First-principles data

Calculations on Ti3TaRu4 [P4/mmm] with r²SCAN yield a heat of formation of -0.74 eV per atom.
Calculations on ZrNiSi2 [Cmcm] with HSE (remark: doubtful: it includes the strain energy of another functional's geometry) yield a heat of formation of -0.82 eV per atom.
With SevenNet-l3i5+D3(BJ) (machine-learned potential), we obtain for GeSiO4 [P21/c] a heat of formation of -2.21 eV per atom.
Calculations on In₂Te₅ [Cmc2₁, orthorhombic] with BEEF-vdW (remark: doubtful: it includes the strain energy of another functional's geometry) yield a heat of formation of -0.21 eV per atom. Experiment gives In2Te5 (phase not stated) a formation enthalpy of -191.7 kJ/mol.
Calculations on BaHfP₂ [R-3m, rhombohedral] with r²SCAN yield a heat of formation of -1.32 eV per atom.
Calculations on a sheet of Sc₂Se₃ [P-3m1, trigonal] (1L) with PET-OMAD-S+D3(BJ) (machine-learned potential) yield a heat of formation of -1.58 eV per atom.
Calculations on AlInGa₂P₃Sb [Pm, monoclinic] with GGA-PBEsol yield a heat of formation of -0.28 eV per atom.
Calculations on Ru₂GeSi [Fm-3m, cubic] with TM (remark: doubtful: it includes the strain energy of another functional's geometry) yield a heat of formation of -0.57 eV per atom.